Calculated properties

[HSE06 on r2SCAN geometries] a-InGaO (In:Ga = 1:2), Ga atom (bonded to 4 O; 3.72 Å from the defect) at an O vacancy (charge 0; the missing O was bonded to 1 In and 2 Ga; nearest metals Ga at 1.4 Å, Ga at 2.0 Å, In at 2.1 Å, Ga at 3.4 Å and Ga at 3.4 Å) (remark: such values missed their lab check; a learned potential made the glass; the sign means little, as η is near 1): ⁷¹Ga NMR quadrupolar coupling parameter C_Q = 15.3 MHz
[r2SCAN+rVV10] SiO2 glass with six Si atoms per OH group (represented by Si36O75H6), one Kr atom, lowest-energy site in one cell, centered 3 Å from the nearest atom of the pristine glass, shortest contact Kr–O 3.15 Å (remark: not checked against measurements; the glass is a bond-switching model): dissolution energy (referenced to the free gas, negative if favorable) = -0.24 eV, E_sol(with ZPE) − E_sol(without ZPE) = 0.01 eV
[scalar-relativistic r2SCAN] single gas-phase pair of neutral Tc and Cd atoms, lowest electronic state found, positive when Cd carries the partial positive charge: dipole moment μ at an interatomic distance of 0.8 Å = -0.53 D, dipole moment μ at an interatomic distance of 0.9 Å = -0.68 D, dipole moment μ at an interatomic distance of 1 Å = -1.01 D, dipole moment μ at an interatomic distance of 1.1 Å = -1.39 D, dipole moment μ at an interatomic distance of 1.2 Å = -1.28 D, dipole moment μ at an interatomic distance of 1.3 Å = -0.70 D
[harmonic transition-state theory on optB88-vdW//rev-vdW-DF2] reaction CCHCH2CHCCHCH2CO* + O* → CCHCH2CHCCCH2CO* + OH* on the Ir(111) surface (remark: the same calculation in rev-vdW-DF2 missed its lab check on barriers; the barrier may be too low, as DFT didn't follow the whole path): log10 of the forward rate coefficient in s⁻¹ per surface site at 200 °C, for unit coverages of the reactants = 0.7, log10 of the forward rate coefficient in s⁻¹ per surface site at 300 °C, for unit coverages of the reactants = 3.0, log10 of the forward rate coefficient in s⁻¹ per surface site at 400 °C, for unit coverages of the reactants = 4.6, log10 of the reverse rate coefficient in s⁻¹ per surface site at 300 °C, for unit coverages of the reacting species = 3.9